| Compound | Space group | Case | Functional | Computed Eg^dir [eV] |
|---|---|---|---|---|
| Mg2AsI | R3m | (11-20) surface, 8.8 Å film | GGA-PBE | 1.437 |
| In2GaAlAs3P | Cm | (010) surface, 10.3 Å film | PBE0@PBE | 2.430 |